HSE06 on r2SCAN geometries run on Si in Fd-3m, no. 227, Be on Si's site at the 30° Shockley partial, Burgers vector 1/6⟨112⟩, line along ⟨110⟩, glide plane (111), core structure: glide set, with its core atoms paired along the line, one defect per 15.4 Å of line (remark: not checked against measurements) finished: most stable charge state (at the core, Fermi level at mid-gap) = -1 e, most stable charge state (in the bulk, Fermi level at mid-gap) = -2 e, transition level above the bulk valence band (0/-1, at the core) = 0.42 eV, transition level above the bulk valence band (-1/-2, at the core) = 0.79 eV, transition level above the bulk valence band (0/-1, in the bulk) = 0.12 eV, transition level above the bulk valence band (-1/-2, in the bulk) = 0.40 eV
HSE06 on r2SCAN geometries run on SiC in F-43m, no. 216, interstitial Si at the C core of the Lomer edge dislocation, Burgers vector 1/2⟨110⟩, line along ⟨110⟩, glide plane (001), core structure: 5/7 ring, one defect per 12.3 Å of line (remark: not checked against measurements; an electronic state is unsure; the crystal between the cell's cores is strongly sheared) finished: most stable charge state (at the core, Fermi level at mid-gap) = 0.00 e, most stable charge state (in the bulk, Fermi level at mid-gap) = 3 e, transition level above the bulk valence band (+2/0, at the core) = 1.03 eV, transition level above the bulk valence band (+3/+2, in the bulk) = 1.75 eV, transition level above the bulk valence band (+2/0, in the bulk) = 1.85 eV
HSE06 on r2SCAN geometries run on AlN in P63mc, no. 186, Al vacancy at the perfect basal screw dislocation, Burgers vector 1/3⟨11-20⟩, line along ⟨11-20⟩, core structure: shuffle set, in the middle of a six-membered ring, one defect per 12.4 Å of line (remark: not checked against measurements) finished: most stable charge state (at the core, Fermi level at mid-gap) = -1 e, most stable charge state (in the bulk, Fermi level at mid-gap) = -3 e, transition level above the bulk valence band (+3/+2, at the core) = 0.77 eV, transition level above the bulk valence band (+2/0, at the core) = 1.26 eV, transition level above the bulk valence band (0/-1, at the core) = 2.05 eV, transition level above the bulk valence band (-1/-3, at the core) = 3.19 eV
DD-PBE0 on r2SCAN geometries run on tungsten interstitial in hydrogenated SiCN glass, 39 at.% hydrogen, Fermi level in the centre of the gap (remark: not checked against measurements; the glass is a bond-switching model; no lower charge was tried) finished: most stable charge state = 0.00 e